Simulation summary

| Formula | Symmetry | Theory | Re(ε) at 633 nm | Imaginary part of the relative permittivity at 633 nm |
|---|---|---|---|---|
| MgRh5Zn4 | P4/mmm | r2SCAN meta-GGA | -1.7 | 9.8 |